DFT results

We ran rSCAN on monoclinic Ca3MgC6 (space group Pm, monoclinic) (remark: doubtful: it includes the strain energy of another functional's geometry) and found that its enthalpy of formation is -0.21 eV/atom.

We ran mBEEF on 4H-Ag (space group P63/mmc) (-3% uniaxial strain along [0001]) (remark: doubtful: the k-mesh, or the interpolation on it, may be too coarse) and found that its strain energy is 4.674 meV atom⁻¹ and its stress along the uniaxial loading direction (positive for tension) is -2.468 GPa.

We ran r²SCAN+rVV10 on monoclinic C5FeSe5 (space group C2/c, monoclinic) (biaxial ε_∥ = +2%, (100) plane) (remark: doubtful) and found that its electron band mass is 2.69 mₑ.

We ran PET-OMAD-S (machine-learned potential) on orthorhombic Zr3Bi2Sn (space group Cmcm, orthorhombic) and found that its cell volume per atom is 24.1 Å3/atom.

When tetragonal bismuth oxybromide is calculated with HSE06+D3, the calculated minimum vertical band gap is 3.513 eV and the optical transition energy (median) is 6.787 eV. In experiments on it, the smallest direct gap is 3.0 eV (293 K, optical absorption).

We ran r²SCAN+rVV10 on triclinic C10HgMn2O10 (space group P-1, triclinic) (at 3 GPa) and found that its distance from oxygen to the furthest atom in its first coordination sphere is 1.148 angstrom and its volume strain ε_V is -12.25 %.

We ran DFT (LDA) on monoclinic CaTl2I4 (space group C2/m, monoclinic) and found that its enthalpy of formation is -1.45 eV/atom.

When Cs2GeCl2At2 (space group I4/mmm) (on the lattice of Cs2SnCl2At2) is calculated with SCAN, the harmonic mean of the directional hole effective masses is 1.037 mₑ.

When orthorhombic LiMgLa2Co2Si4 (space group C222, orthorhombic) is calculated with DFT-PBEsol, the maximum local spin moment is 0.510 μB.

When ZrW2NbC4 (space group C2/m) (+2.4% biaxial strain in the (001) plane, other dimensions held) is calculated with mBEEF, the calculated bandgap energy is 0.00 eV.

When monoclinic Ge2Se5 (space group C2/m, monoclinic) is calculated with DFT-r2SCAN (remark: doubtful), the harmonic mean of the directional hole effective masses is 0.243 mₑ.

We ran AM05 on trigonal PbMnWO6 (space group P312, trigonal) (up-up-down-down antiferromagnetic order) and found that its magnetic moment per atom is 0.00 μB/atom.

When tetragonal PtPdCuGa (space group P4mm, tetragonal) is calculated with DFT-r2SCAN, the bulk modulus B_0 is 186 GPa.

When In2PAs (space group Pm) (+2.4% biaxial strain in the (001) plane, other dimensions held) is calculated with DFT-HSE06, the calculated minimum vertical band gap is 0.543 eV.

When Nb12O29 (space group C2/m) (+0.8% biaxial strain in the (100) plane) is calculated with DFT-PBEsol, the density of states within about 0.4 eV of the Fermi energy is 0.177 states/eV per atom, the strain energy is 1.519 meV atom⁻¹ and the average in-plane stress (σ_xx + σ_yy)/2 (tensile > 0) is 2.192 GPa.

When MnP-type WP (space group Pnma) (+3.6% shear strain between [001] and [100]) is calculated with DFT-PBEsol, the density of states within about 0.2 eV of the Fermi energy is 0.408 states/eV per atom, the strain energy is 11.00 meV atom⁻¹ and the shearing stress is 6.714 GPa.